{"formula": "sapphire (aluminum oxide)", "case": "Fe_{Al} center, charge -1, spin 2, about C1 symmetry", "xc": "HSE06", "total aluminum spin population [electrons]": 0.01, "total iron spin population [electrons]": 3.66, "total oxygen spin population [electrons]": 0.33}
{"formula": "w-aluminum nitride", "case": "Ge_{N} center, charge +2, spin 3/2, about C3v symmetry", "xc": "r2SCAN on HSE06 geometries", "total aluminum spin population [electrons]": 0.63, "total germanium spin population [electrons]": 1.38, "total nitrogen spin population [electrons]": 0.99}